Calculated properties

Calculations on an O atom (neighbours Ga at 1.83 Å (which has 4 O), Zn at 2.01 Å (4 O), In at 2.11 Å (4 O); 2.61 Å from the defect) at an O vacancy holding one H (charge -1; as H on metal; the missing O was bonded to 1 In, 1 Ga and 1 Zn; nearest metals Ga at 1.7 Å, Zn at 1.7 Å, In at 2.4 Å, Ga at 2.6 Å and In at 2.9 Å) in InGaZnO4 in the amorphous state with r²SCAN (remark: not checked against measurements; a learned potential made the glass; it may ionize in a larger cell; metals trap two of the electrons, and in HSE06 such forms are almost never as stable as charge +1; without the cell's charged background, about 0.2 eV higher per unit of positive charge; with the core hole its sign may differ) yield an initial-state O 1s binding-energy shift (relative to its element's mean in the defect-free film) of 0.20 eV and an initial-state O 1s binding-energy shift (relative to the same atom without the defect) of -0.55 eV.
Calculations on Mg on Al's site next to interstitial H in wurtzite AlN [P63mc] (net spin 1 μB at charge +1 and 0 μB at charge 0) with HSE (remark: from an extrapolated curve; such barriers missed their lab check, and real ones can be far lower) yield a Marcus capture barrier (hole capture at charge 0) of 0.11 eV.
Calculations on ZrI2* → ZrI* + I* on D0₂₃-ZrAl3(110), Al-terminated with rev-vdW-DF2 yield a Zr-I distance in the transition state (breaking bond) of 4.90 Å, a magnitude of the transition state's imaginary frequency (rigid slab) of 9 cm-1, a net Bader charge on the adsorbate in the transition state of -0.19 e and a zero-point correction to the forward barrier of 0.00 eV.
Calculations on cleavage on the (100) plane of BaZrO3 [Pm-3m] (cubic perovskite structure, cut between atomic planes 2.10 Å apart, with Zr and O outermost on one side and Ba and O on the other) with PBEsol on rescaled r2SCAN geometries (remark: not checked against measurements; may depend on the slab's thickness) yield a relaxed work of separation (both faces together, in the 1×1 cell) of 2.18 J/m² and a rigid work of separation (both faces together, unrelaxed) of 2.43 J/m².
With GGA-PBEsol, we obtain for a single Fe adatom at a B step (with a triangular microfacet) of Au(111) an energy at the step's foot relative to the terrace of -0.885 eV.
Calculations on CH3OH* dissociation to CH3O* + H* on Cl/Ru(0001) with 5.9 Cl atoms/nm² (cell cross-section 1.02 nm^2) with RPBE//rev-vdW-DF2 (remark: not checked against measurements) yield a reaction energy (each species adsorbed separately) of 0.27 eV.
With r2SCAN+rVV10, we obtain for Pca2₁ Hf0.75Zr0.25O2 with 6.25% Mg on cation sites, compensated by vacancies on 3.12% of O sites (stress-free, single Hf23Zr7Mg2O62 special quasirandom structure, collective polarization reversal through the Pbcm intermediate with oxygen crossing the cation planes) (remark: this method missed its lab check; real films switch at far lower fields) an intrinsic coercive field from the path's steepest slope (forward) of 21.4 MV/cm and an intrinsic coercive field from the path's steepest slope (backward) of 15.7 MV/cm.
Calculations on a Ge monomer on Rh(110) with GGA-PBEsol (remark: the same calculation in r2SCAN+rVV10 missed its lab check on barriers) yield a hopping diffusion barrier in the easiest direction of 0.361 eV, a hopping diffusion barrier in the second easiest direction of 1.267 eV and a barrier for exchange with a surface atom of 0.916 eV.
Calculations on the reaction Hf* + 4 F* + Si(CH3)3(OCH3)(g) → HfF3(OCH3)(g) + SiF(CH3)3(g) at the added Hf atom (originally bonded to 6 F) on HfF4 (100) with one HfF4 unit added (1.52 nm^2 surface supercell) with rev-vdW-DF2//r2SCAN+rVV10 (remark: r2SCAN+rVV10 missed its lab check on which materials etch) yield an overall reaction energy per atom removed of 1.22 eV.
Calculations on an O atom (bonded to 3 Ga; 3.57 Å from the defect) at interstitial H (charge -1; as a hydroxyl; nearest metals Ga at 2.4 Å, Ga at 2.5 Å, Ga at 2.8 Å, Ga at 3.0 Å and Ga at 3.0 Å) in amorphous Ga2O3 with r²SCAN (remark: not checked against measurements; a learned potential made the glass; metals trap two of the electrons; includes a lasting rearrangement of the glass; without the cell's charged background, about 0.2 eV higher per unit of positive charge; with the core hole its sign may differ) yield an initial-state O 1s binding-energy shift (relative to its element's mean in the defect-free film) of -0.44 eV and an initial-state O 1s binding-energy shift (relative to the same atom without the defect) of -0.44 eV.
Calculations on an ordered monolayer of the phosphonic acid C12H11O3P (R-PO(OH)2 → RPO3H* + ½ H2, R = biphenyl-4-yl) on adsorbate-free Ag(111) surface (surface density 4.63 molecules per nm², 2 in each cell) with optB88-vdW on rev-vdW-DF2 geometries (remark: this kind of calculation missed its lab check; such changes were mostly too negative; noisy by about 0.05 eV) yield a change in work function on coating of -0.91 eV.
Calculations on an ordered monolayer of the alcohol C8H18O (R-OH → RO* + H*, R = octyl, H* on a surface anion) on clean rutile GeO2(110) (surface density 2.8 molecules per nm², 1 in each cell) with rev-vdW-DF2 (remark: this kind of calculation missed its lab check; sensitive to the slab's thickness) yield a monolayer thickness (from the uncoated surface's top atom to the molecules', not counting H) of 5.9 Å.